Relaxed structures from a DFT study of atomic Pt adsorbed on Si-terminated PtSi(011) (axes b < a < c) precovered with 5.1 Cl per nm²

They can include metastable forms and reference structures, such as a clean host or a free molecule. Learned potentials proposed many of the starting structures, and made any amorphous part.

A slab (Cl8Pt49Si48), relaxed in rev-vdW-DF2 with the first 48 atoms held:
105
Lattice="13.2958 0 0 -5.9615 11.8844 0 0 0 25" pbc="T T F"
Si 6.135 1.099 6
Si 12.101 1.52 6
Si 1.321 4.07 6
Si 7.286 4.491 6
Si -3.494 7.041 6
Si 2.472 7.462 6
Si 4.988 10.012 6
Si -2.342 10.433 6
Pt 3.877 0.831 6.859
Pt 8.06 2.352 6.859
Pt -0.938 3.802 6.859
Pt 3.245 5.323 6.859
Pt 7.544 6.773 6.859
Pt -1.569 8.294 6.859
Pt 2.729 9.744 6.859
Pt 6.912 11.265 6.859
Pt 10.164 0.376 7.21
Pt 1.167 1.826 7.21
Pt 5.35 3.347 7.21
Pt 9.648 4.797 7.21
Pt 0.535 6.318 7.21
Pt 4.834 7.768 7.21
Pt -4.279 9.289 7.21
Pt 0.019 10.739 7.21
Si 7.906 0.108 8.069
Si 10.422 2.658 8.069
Si 3.091 3.079 8.069
Si 5.607 5.629 8.069
Si -1.723 6.051 8.069
Si 0.793 8.601 8.069
Si 6.758 9.022 8.069
Si -4.021 11.572 8.069
Si 4.608 0.151 9.099
Si 7.124 2.701 9.099
Si -0.206 3.122 9.099
Si 2.31 5.672 9.099
Si 8.275 6.093 9.099
Si -2.505 8.643 9.099
Si 3.461 9.065 9.099
Si 5.977 11.615 9.099
Pt 0.567 0.984 9.958
Pt 4.866 2.433 9.958
Pt 9.049 3.955 9.958
Pt 0.051 5.405 9.958
Pt 4.234 6.926 9.958
Pt 8.533 8.376 9.958
Pt -0.58 9.897 9.958
Pt 3.719 11.347 9.958
Pt 6.936 0.463 10.258
Pt 11.173 1.953 10.271
Pt 2.134 3.442 10.264
Pt 6.358 4.938 10.286
Pt -2.69 6.412 10.261
Pt 1.541 7.896 10.287
Pt 5.8 9.378 10.251
Pt -3.266 10.865 10.264
Si 2.847 1.291 11.074
Si 8.926 1.647 11.074
Si -1.968 4.266 11.079
Si 4.127 4.627 11.133
Si 6.51 7.24 11.128
Si -0.702 7.585 11.1
Si 1.698 10.209 11.091
Si 7.787 10.556 11.079
Si -0.479 1.214 12.268
Si 5.506 1.627 12.288
Si 8.019 4.178 12.274
Si 0.682 4.596 12.289
Si 3.215 7.111 12.25
Si 9.166 7.553 12.296
Si -1.622 10.121 12.287
Si 4.337 10.556 12.284
Pt 10.016 5.357 13.048
Pt 5.233 8.438 12.957
Pt 10.484 0.959 13.07
Pt 1.495 2.346 13.058
Pt 5.681 3.923 13.085
Pt 0.836 6.913 13.087
Pt -3.97 9.865 13.059
Pt 0.353 11.319 13.061
Pt 3.549 0.419 13.165
Pt 7.819 1.888 13.157
Pt -1.256 3.392 13.173
Pt 2.919 4.756 13.152
Pt 7.223 6.347 13.214
Pt -1.829 7.846 13.184
Pt 2.38 9.364 13.211
Pt 6.681 10.845 13.159
Si 1.277 0.149 14.104
Si 3.768 2.714 14.119
Si 9.76 3.129 14.104
Si -1.047 5.692 14.123
Si 7.41 8.646 14.102
Si 0.113 9.095 14.13
Si 2.617 11.635 14.134
Si 5.305 5.804 14.619
Pt 3.416 7.094 14.586
Cl 0.864 0.352 16.115
Cl 4.091 2.327 16.122
Cl 9.339 3.34 16.112
Cl -0.719 5.428 16.144
Cl 7.727 8.538 16.141
Cl -0.285 9.278 16.146
Cl 2.939 11.437 16.163
Cl 5.767 5.454 16.615

A slab (Cl8Pt49Si48), relaxed in rev-vdW-DF2 with the first 48 atoms held:
105
Lattice="13.2958 0 0 -5.9615 11.8844 0 0 0 25" pbc="T T F"
Si 6.135 1.099 6
Si 12.101 1.52 6
Si 1.321 4.07 6
Si 7.286 4.491 6
Si -3.494 7.041 6
Si 2.472 7.462 6
Si 4.988 10.012 6
Si -2.342 10.433 6
Pt 3.877 0.831 6.859
Pt 8.06 2.352 6.859
Pt -0.938 3.802 6.859
Pt 3.245 5.323 6.859
Pt 7.544 6.773 6.859
Pt -1.569 8.294 6.859
Pt 2.729 9.744 6.859
Pt 6.912 11.265 6.859
Pt 10.164 0.376 7.21
Pt 1.167 1.826 7.21
Pt 5.35 3.347 7.21
Pt 9.648 4.797 7.21
Pt 0.535 6.318 7.21
Pt 4.834 7.768 7.21
Pt -4.279 9.289 7.21
Pt 0.019 10.739 7.21
Si 7.906 0.108 8.069
Si 10.422 2.658 8.069
Si 3.091 3.079 8.069
Si 5.607 5.629 8.069
Si -1.723 6.051 8.069
Si 0.793 8.601 8.069
Si 6.758 9.022 8.069
Si -4.021 11.572 8.069
Si 4.608 0.151 9.099
Si 7.124 2.701 9.099
Si -0.206 3.122 9.099
Si 2.31 5.672 9.099
Si 8.275 6.093 9.099
Si -2.505 8.643 9.099
Si 3.461 9.065 9.099
Si 5.977 11.615 9.099
Pt 0.567 0.984 9.958
Pt 4.866 2.433 9.958
Pt 9.049 3.955 9.958
Pt 0.051 5.405 9.958
Pt 4.234 6.926 9.958
Pt 8.533 8.376 9.958
Pt -0.58 9.897 9.958
Pt 3.719 11.347 9.958
Pt 6.935 0.47 10.265
Pt 11.173 1.949 10.265
Pt 2.133 3.432 10.282
Pt 6.359 4.934 10.294
Pt -2.69 6.415 10.283
Pt 1.547 7.899 10.264
Pt 5.796 9.38 10.275
Pt -3.261 10.885 10.291
Si 2.857 1.3 11.142
Si 8.928 1.647 11.075
Si -1.97 4.268 11.07
Si 4.122 4.61 11.11
Si 6.521 7.239 11.097
Si -0.7 7.595 11.091
Si 1.703 10.212 11.075
Si 7.792 10.557 11.089
Si 0.727 4.58 12.24
Si -0.474 1.179 12.259
Si 5.498 1.634 12.289
Si 8.02 4.188 12.294
Si 3.233 7.155 12.255
Si 9.207 7.56 12.298
Si -1.614 10.122 12.299
Si 4.383 10.524 12.289
Pt 1.47 2.331 13.012
Pt 0.88 6.903 13.03
Pt 10.489 0.951 13.051
Pt -1.26 3.375 13.139
Pt 5.671 3.901 13.147
Pt 10.022 5.35 13.108
Pt 5.208 8.32 13.08
Pt -3.933 9.87 13.088
Pt 0.381 11.295 13.056
Pt 3.588 0.448 13.247
Pt 7.824 1.898 13.163
Pt 3.052 4.953 13.175
Pt 7.245 6.359 13.186
Pt -1.779 7.824 13.206
Pt 2.424 9.326 13.156
Pt 6.687 10.798 13.179
Si 1.31 0.153 14.13
Si 9.772 3.111 14.113
Si -0.952 5.641 14.075
Si 7.468 8.655 14.13
Si 0.162 9.066 14.115
Si 2.641 11.621 14.103
Si 4.984 6.088 14.155
Si 4.043 2.592 14.489
Pt 2.177 3.612 15.279
Cl -0.172 5.096 16
Cl 9.442 3.279 16.145
Cl 7.822 8.396 16.148
Cl -0.182 9.219 16.146
Cl 2.98 11.37 16.123
Cl 0.912 0.42 16.151
Cl 5.113 1.906 16.159
Cl 4.617 6.276 16.184

A slab (Cl8Pt48Si48), relaxed in rev-vdW-DF2 with the first 48 atoms held:
104
Lattice="13.2958 0 0 -5.9615 11.8844 0 0 0 25" pbc="T T F"
Si 6.135 1.099 6
Si 12.101 1.52 6
Si 1.321 4.07 6
Si 7.286 4.491 6
Si -3.494 7.041 6
Si 2.472 7.462 6
Si 4.988 10.012 6
Si -2.342 10.433 6
Pt 3.877 0.831 6.859
Pt 8.06 2.352 6.859
Pt -0.938 3.802 6.859
Pt 3.245 5.323 6.859
Pt 7.544 6.773 6.859
Pt -1.569 8.294 6.859
Pt 2.729 9.744 6.859
Pt 6.912 11.265 6.859
Pt 10.164 0.376 7.21
Pt 1.167 1.826 7.21
Pt 5.35 3.347 7.21
Pt 9.648 4.797 7.21
Pt 0.535 6.318 7.21
Pt 4.834 7.768 7.21
Pt -4.279 9.289 7.21
Pt 0.019 10.739 7.21
Si 7.906 0.108 8.069
Si 10.422 2.658 8.069
Si 3.091 3.079 8.069
Si 5.607 5.629 8.069
Si -1.723 6.051 8.069
Si 0.793 8.601 8.069
Si 6.758 9.022 8.069
Si -4.021 11.572 8.069
Si 4.608 0.151 9.099
Si 7.124 2.701 9.099
Si -0.206 3.122 9.099
Si 2.31 5.672 9.099
Si 8.275 6.093 9.099
Si -2.505 8.643 9.099
Si 3.461 9.065 9.099
Si 5.977 11.615 9.099
Pt 0.567 0.984 9.958
Pt 4.866 2.433 9.958
Pt 9.049 3.955 9.958
Pt 0.051 5.405 9.958
Pt 4.234 6.926 9.958
Pt 8.533 8.376 9.958
Pt -0.58 9.897 9.958
Pt 3.719 11.347 9.958
Pt 6.939 0.469 10.269
Pt 11.177 1.955 10.268
Pt 2.125 3.44 10.268
Pt 6.363 4.926 10.267
Pt -2.69 6.411 10.27
Pt 1.548 7.898 10.267
Pt 5.791 9.382 10.268
Pt -3.266 10.869 10.268
Si 2.851 1.295 11.081
Si 8.935 1.644 11.082
Si -1.963 4.266 11.081
Si 4.12 4.615 11.081
Si 6.518 7.237 11.081
Si -0.694 7.586 11.081
Si 1.704 10.209 11.081
Si 7.787 10.558 11.081
Si -0.452 1.21 12.287
Si 5.526 1.623 12.286
Si 8.03 4.181 12.287
Si 0.711 4.594 12.286
Si 3.215 7.152 12.287
Si 9.193 7.565 12.286
Si -1.599 10.123 12.287
Si 4.378 10.536 12.287
Pt 10.501 0.96 13.067
Pt 1.539 2.389 13.068
Pt 5.687 3.931 13.067
Pt 10.02 5.359 13.07
Pt 0.872 6.903 13.067
Pt 5.206 8.331 13.066
Pt -3.942 9.874 13.066
Pt 0.391 11.302 13.07
Pt 3.571 0.421 13.17
Pt 7.831 1.894 13.173
Pt -1.244 3.392 13.171
Pt 3.016 4.865 13.171
Pt 7.238 6.362 13.171
Pt -1.798 7.836 13.172
Pt 2.423 9.334 13.171
Pt 6.683 10.808 13.172
Si 1.298 0.154 14.114
Si 3.798 2.713 14.113
Si 9.779 3.125 14.115
Si -1.017 5.684 14.114
Si 4.964 6.096 14.114
Si 7.466 8.655 14.112
Si 0.15 9.068 14.115
Si 2.65 11.627 14.115
Cl 0.908 0.347 16.131
Cl 4.147 2.449 16.129
Cl 9.387 3.32 16.132
Cl -0.665 5.42 16.13
Cl 4.571 6.294 16.131
Cl 7.819 8.392 16.128
Cl -0.243 9.261 16.132
Cl 3.001 11.364 16.131
